According to ωB97M-V/SMD//B3LYP-D4, the reaction H3PO4 + Ti(OH)3(OTi(OH)3) → Ti(OH)3(OP(O)(OH)2) + Ti(OH)4 in aqueous solution (non-ionized species at 1 mol·L⁻¹ in pure water, solvent not modeled explicitly) (remark: checked against only a few measurements) has a Gibbs energy of reaction at 25 °C of -0.7 kJ/mol and an electronic energy of reaction of 4.1 kJ/mol.

According to r²SCAN, 1/6[11-2](111) slip in scandium trialuminide (space group Pm-3m, no. 221) (slip between atomic layers 2.38 Å apart, 2% in-plane biaxial compression) has a slip vector length of 1.635 Å.

At the rev-vdW-DF2 level, an ordered monolayer of the phosphonic acid C11H25O3P (R-PO(OH)2 → RPO3H* + ½ H2, R = undecyl) on pristine (0001) facet of Co (packing density 3.17 molecules/nm², 1 per supercell) (remark: this kind of calculation missed its lab check; such tilts were far too large) shows a tilt of the tails from the surface normal of 57 degrees.

According to HSE06//r2SCAN+rVV10, the reaction Cl(surface) + HF(g) → F(surface) + HCl(g) on Si0.5Ge0.5(100)-(2×1) surface with one Cl on each dimer atom, after F has replaced 1.6 Cl per nm² (periodic surface cell, 1.23 nm² in area) (remark: r2SCAN+rVV10 missed its lab check on metals; one random arrangement of the alloy) has a mean reaction energy (from zero up to this coverage) of -0.20 eV and a mean reaction energy (from 0.8 per nm² up to this coverage) of -0.19 eV.

At the scalar-relativistic CCSD(T) level, a single gas-phase pair of neutral Al and Si atoms (b = 0 trajectory on the lowest electronic state found, as a function of relative translational energy) (remark: not checked against measurements) shows a distance of closest approach (at 1 eV) of 1.769 Å, a distance of closest approach (at 3 eV) of 1.656 Å, a distance of closest approach (at 10 eV) of 1.437 Å, a distance of closest approach (at 30 eV) of 1.144 Å, a distance of closest approach (at 100 eV) of 0.822 Å and a distance of closest approach (at 300 eV) of 0.600 Å.

At the PBEsol (partly with r2SCAN force constants) + T-matrix and Boltzmann transport level, titanium at the aluminum position in aluminium nitride (defect charge +1, conc. 1E20 cm-3, w/o free-carrier scattering, directional avg.) (remark: the same calculation in r2SCAN missed its lab check on dopants that give free carriers; the defect's scattering is probably a little low) shows a lattice thermal conductivity at 300 K (free paths limited by boundaries to 20 nm) of 31.2 W/(m K), a lattice thermal conductivity at 300 K (free paths limited by boundaries to 100 nm) of 72.6 W/(m K) and a lattice thermal conductivity at 300 K (free paths limited by boundaries to 1000 nm) of 137 W/(m K).

At the LAK on r2SCAN geometries level, an O atom (bonded to 4 In at 2.10 to 2.60 Å) in amorphous InGaZnO_x (In/Ga/Zn molar ratio 5/1/6) (no defects, quench #1) (remark: such values missed their lab check; a learned potential made the glass) shows a quadrupole coupling C_Q of ¹⁷O of 3.22 MHz.

At the harmonic transition-state theory on RPBE//rev-vdW-DF2 level, Mo(HBr)N* dissociation to MoN* + HBr* on β-Mo2N(001) (Mo/N termination) shows a log10 of the forward rate constant in s⁻¹ (200 °C) of 8.6, a log10 of the forward rate constant in s⁻¹ (300 °C) of 9.3, a log10 of the forward rate constant in s⁻¹ (400 °C) of 9.8 and a log10 of the backward rate constant in s⁻¹ (300 °C, per site at unit coverages) of 12.2.